Task: estimate the optB88-vdW//rev-vdW-DF2 result for the reaction Ru(acac)3* + O* → Ru(acac)2* + CH3C(O)2CHC(CH3)O* on Ru(10-15) (acac: acetylacetonate) (remark: the same calculation in rev-vdW-DF2 missed its lab check; the saddle is only one stage's, and another may be higher; the barrier may be far too high, as the path may not begin at the reactant's lowest pose; DFT didn't follow the whole path).
Answer: E_act vs. separately adsorbed reactants 2.04 eV

Q: What does RPBE//rev-vdW-DF2 give for the elementary step BH3* + F* → BH2* + HF* on Mo(111)?
A: The E_act vs. separately adsorbed reactants is 1.41 eV.

Task: estimate the optB88-vdW//rev-vdW-DF2 result for the reaction cyclo[CH(O)CHCH2CH2CHCH]* + O* → cyclo[CH(O)CHCH2CHCHCH]* + OH* on Ir(211) (remark: the same calculation in rev-vdW-DF2 missed its lab check).
Answer: E_act vs. separately adsorbed reactants 1.50 eV

Q: What does optB88-vdW//rev-vdW-DF2 give for the reaction CH3CH2OH* + Cl* → CH3CH2O* + HCl* on Rh(111) precovered with 6.0 Cl per nm² (supercell area of 1.01 nm²) (remark: the same calculation in rev-vdW-DF2 missed its lab check on clean surfaces' barriers)?
A: The E_act vs. separately adsorbed reactants is 1.58 eV, the reverse barrier referenced to the products adsorbed separately is 0.59 eV and the ΔΔE_TS (covered − clean, each vs. gas phase) is 0.27 eV.

Task: estimate the optB88-vdW//rev-vdW-DF2 result for the Rh(C2H5)Cl2 + H → RhCl2 + C2H6 reaction with all species adsorbed on Al/Rh-terminated RhAl(110) (remark: the same calculation in rev-vdW-DF2 missed its lab check).
Answer: E_act vs. separately adsorbed reactants 0.83 eV

Q: What does r2SCAN+rVV10//rev-vdW-DF2 give for Ta(C2H5)I4* + H* → TaI4* + C2H6* on Al-terminated Al3Ta(110) (remark: the same calculation in rev-vdW-DF2 missed its lab check)?
A: The E_act vs. separately adsorbed reactants is 0.74 eV.

Task: estimate the optB88-vdW//rev-vdW-DF2 result for the reaction cod* + O* → cyclo[CH2CH2CHCHCH2CHCHCH]* + OH* on Cu(111) (cod: 1,5-cyclooctadiene) (remark: the same calculation in rev-vdW-DF2 missed its lab check).
Answer: E_act vs. separately adsorbed reactants 0.64 eV

Task: estimate the r2SCAN+rVV10//rev-vdW-DF2 result for the elementary step CH2CH* + O* → CH2C* + OH* on W(110) (remark: the same calculation in rev-vdW-DF2 missed its lab check).
Answer: E_act vs. separately adsorbed reactants 1.74 eV